NiCu2Zn in P4/mmm, -3% uniaxial strain along [001] / r2SCAN / density of states N(E) averaged over approximately EF ± 0.2 eV: 0.268 states/eV per atom / mean carrier speed at the Fermi energy: 6.810 10⁵ m/s / strain energy Es: 3.789 meV/atom / uniaxial tensile stress (negative in compression): -3.320 GPa
trigonal NbSi3C4 in P3m1 / SCAN (remark: doubtful: the average over energy may be far from the value at the Fermi level itself, and can even change the other way) / density of states N(E) averaged over approximately EF ± 0.4 eV: 0.164 states/eV per atom
LuSiGeNbO8 in I-4m2, at 4 GPa / PBE / volume per atom: 11 A^3/atom
Nb3Mo in Fm-3m / r2SCAN / wavenumber of the lowest-lying optical phonon at the Brillouin zone centre (negative if imaginary): 189.8 cm⁻¹